{"compound": "bare Cu(111)", "system": "RuO4 adsorbed on a full inhibitor layer of isopropanol (bound by iPrOH → C3H7O* + ½ H2; 3.4 per nm²), 1.48 nm² cell", "method": "rev-vdW-DF2//r²SCAN+rVV10", "remark": "not checked against measurements; the inhibitors move aside, over an unknown barrier", "energy change on adsorption of the intact molecule (negative if bound) [eV]": -2.59}
{"compound": "amorphous HfO2 with 6.7 OH per nm²", "system": "tetrakis(dimethylamido)hafnium adsorbed on a full inhibitor layer of HCOOH (bound by HCOOH + OH* → CHO2* + H2O; 6.7 per nm²), 1.19 nm² cell", "method": "rev-vdW-DF2//r²SCAN+rVV10", "remark": "not checked against measurements; one patch of a glass that a learned potential made", "energy change on adsorption of the intact molecule (negative if bound) [eV]": -0.99}
{"compound": "Ru (0001), bare", "system": "TiI4 adsorbed on a full inhibitor layer of butanethiol (bound by BuSH → C4H9S* + ½ H2; 5.7 per nm²), less one molecule per cell,, A = 1.57 nm² per cell", "method": "optB88-vdW//r²SCAN+rVV10", "remark": "not checked against measurements; the adsorbed precursor is ionized, so this holds only at about one per cell", "energy change on adsorption of the intact molecule (negative if bound) [eV]": -1.15}
{"compound": "bare TiN(100) surface", "system": "Mo(CO)6 adsorbed on a full inhibitor layer of pyridine (bound by pyridine → C5H4N* + ½ H2; 4.5 per nm²), less one molecule per cell,, A = 1.78 nm² per cell", "method": "rev-vdW-DF2//r²SCAN+rVV10", "remark": "not checked against measurements; its electronic state is in doubt", "energy change on adsorption of the intact molecule (negative if bound) [eV]": -0.43}
{"compound": "methylated amorphous SiO2 as a model for SiOCH, with 2.8 Si–CH3 nm⁻² and 1.4 OH nm⁻²", "system": "(1,3-cyclohexadiene)(methylcyclopentadienyl)iridium adsorbed on a full inhibitor layer of (dimethylamino)trimethylsilane (bound by SiMe3(NMe2) + H* → SiC3H9* + C2H7N; 0.7 per nm²), A = 1.45 nm² per cell", "method": "rev-vdW-DF2//r²SCAN+rVV10", "remark": "not checked against measurements; one patch of a glass that a learned potential made; the slab may have a lower form", "energy change on adsorption of the intact molecule (negative if bound) [eV]": -0.62}
{"compound": "W (110), bare", "system": "tetrakis(dimethylamido)hafnium adsorbed on a full inhibitor layer of benzoic acid (bound by PhCOOH → C7H5O2* + ½ H2; 2.0 per nm²), less one molecule per cell,, A = 1.48 nm² per cell", "method": "rev-vdW-DF2//r²SCAN+rVV10", "remark": "not checked against measurements", "energy change on adsorption of the intact molecule (negative if bound) [eV]": -1.66}
{"compound": "0.50 ML O/Mo(110) in the (2×1) phase (3-fold hollow sites)", "system": "tricarbonyl(trimethylenemethane)ruthenium adsorbed on a full inhibitor layer of (dimethylamino)trimethylsilane (bound by SiMe3(NMe2) → SiC3H9* + C2H6N*; 1.1 per nm²), less one molecule per cell,, A = 1.82 nm² per cell", "method": "optB88-vdW//r²SCAN+rVV10", "remark": "not checked against measurements", "energy change on adsorption of the intact molecule (negative if bound) [eV]": -0.84}